Crystal	Space group	System	Theory	Remark	Surface energy σ [J/m²]
trigonal Co2GaGe2	P-3m1	(0001)-oriented surface, slab thickness = 18.9 Å	rMS-RPBEl	doubtful: it includes the strain energy of another functional's geometry	1.17